Simulation summary

| compound | space group | system | functional | remark | result |
|---|---|---|---|---|---|
| NbNiSi2 | P4/nmm | (100) surface, 5.3 Å film | DFT (r2SCAN) | - | density of states within about 0.2 eV of the Fermi energy 0.771 states/eV per atom; maximum local spin moment 0.000 μ_B |
| Pd2Ni | I4/mmm | (100) face, 5.4 Å thick | HSEsol | - | density of states within about 0.2 eV of the Fermi energy 0.336 states/eV per atom; spin polarisation near the Fermi level -37.33 %; maximum local spin moment 1.340 μ_B |
| Y2CuTe | Cmcm | (010) face, 11.2 Å thick | r2SCAN+SOC | - | density of states within about 0.2 eV of the Fermi energy 0.612 states/eV per atom |
| BaZnAl3 | - | thin film exposing the (100) face, ~13 Å thick, outermost Zn replaced by Cd | vdW-DF3-opt1 | doubtful | density of states within about 0.2 eV of the Fermi energy 0.442 states/eV per atom |
| V3Co7 | C2/m | (100) face, 6.2 Å thick | PBEsol+SOC | doubtful | density of states within about 0.2 eV of the Fermi energy 0.798 states/eV per atom; maximum local spin moment 1.177 μ_B; magnitude of the largest atomic orbital magnetic moment 0.085 μ_B |
| Pt7Cu4 | P-1 | (010) face, 13.8 Å thick | DFT (r2SCAN) | - | density of states within about 0.2 eV of the Fermi energy 0.937 states/eV per atom |
| PdCu4Zn5 | - | thin film exposing the (110) face, thickness t ≈ 8 Å | hybrid DFT (HSE06) | doubtful | density of states within about 0.2 eV of the Fermi energy 0.346 states/eV per atom |
| Fe2Ir | C2/m | - | DFT (LDA) | - | density of states within about 0.2 eV of the Fermi energy 1.030 states/eV per atom; spin polarisation near the Fermi level -6.08 %; maximum local spin moment 2.633 μ_B |
| FeCr2Se4 | C2/m | (110) face, 17.0 Å thick | DFT (PBEsol) | doubtful: the average over energy may be far from the value at the Fermi level itself, and can even change the other way | density of states within about 0.2 eV of the Fermi energy 0.694 states/eV per atom |
| Ta3IrRh2 | P4/mmm | (101) face, 5.5 Å thick | DFT (r2SCAN) | - | density of states within about 0.2 eV of the Fermi energy 0.935 states/eV per atom |
| Sr2CaAg6 | - | thin film exposing the (10-10) face, thickness ≈ 7 Å, indexed as {11-20} in the underlying hexagonal cell, Cd substituted for the outermost Ag | DFT (PBEsol) | doubtful | density of states within about 0.2 eV of the Fermi energy 0.667 states/eV per atom |
| Rh2CoAl | Fm-3m | (110) face, 8.3 Å thick | hybrid DFT (HSE06) | - | density of states within about 0.2 eV of the Fermi energy 0.220 states/eV per atom; maximum local spin moment 2.464 μ_B |
| NbMoS2Se2 | C2/m | 2D sheet, 1L | HISS | - | density of states within about 0.2 eV of the Fermi energy 0.294 states/eV per atom |
| ordered Ba0.75Sr0.25 | P-6m2 | (11-20) face, 8.6 Å thick | DFT (r2SCAN) | doubtful | density of states within about 0.2 eV of the Fermi energy 1.444 states/eV per atom |
| SrZn | Pnma | (001) face, 15.5 Å thick | r2SCAN-L | - | density of states within about 0.2 eV of the Fermi energy 0.879 states/eV per atom |
| NbPtAu | Cmcm | - | MS1 | - | density of states within about 0.2 eV of the Fermi energy 0.544 states/eV per atom |
| La2PdGa | P4/mmm | (110) face, 7.7 Å thick | hybrid DFT (HSE06) | doubtful | density of states within about 0.2 eV of the Fermi energy 0.696 states/eV per atom |
| Y2NiZn | - | thin film exposing the (110) face, thickness t ≈ 10 Å | hybrid DFT (HSE06) | - | density of states within about 0.2 eV of the Fermi energy 0.612 states/eV per atom |
| Y2Ni2Sn | - | thin film exposing the (010) face, thickness t ≈ 11 Å | AM05 | - | density of states within about 0.2 eV of the Fermi energy 0.731 states/eV per atom |
| L21 ScPd2Al | - | (110) face, 8.9 Å thick | r2SCAN+SOC | doubtful | density of states within about 0.2 eV of the Fermi energy 0.527 states/eV per atom |
| Rh3In4 | R-3m | - | SCAN+rVV10 | - | density of states within about 0.2 eV of the Fermi energy 0.475 states/eV per atom |
| La3In2Ge | P-3m1 | (10-10) surface, 18.6 Å film | vdW-DF3-opt1 | - | density of states within about 0.2 eV of the Fermi energy 0.864 states/eV per atom |
| Pt3SeTe5 | P31m | (10-10) face, 6.0 Å thick | DFT (r2SCAN) | - | density of states within about 0.2 eV of the Fermi energy 0.672 states/eV per atom |
| YbFe4Ge2 | P42/mnm | (100) face, 7.1 Å thick | rMS-RPBEl | 4f moments left out | density of states within about 0.2 eV of the Fermi energy 0.708 states/eV per atom; spin polarisation near the Fermi level -8.57 %; maximum local spin moment 2.337 μ_B |